r²SCAN gives lanthanum dititanate pyrochlore an a of 10.43 Å, a mass density of 5.685 g/cm³, an average distance from each atom to its closest neighbor of 2.065 Å, a shortest La–X distance (X in the first shell) of 2.258 Å and a maximum first-shell bond length around lanthanum of 2.258 Å. When La2Ti2O7 (P21) is measured, the density is 5.6 g/cm³.

HSE06@PBE predicts that wurtzite GaN [P63mc] (+2% uniaxial strain along [1-100]) has a calculated lowest direct bandgap of 2.793 eV. Experiment gives unstrained GaN (wurtzite, P63mc) a band gap of 3.45 eV (298 K).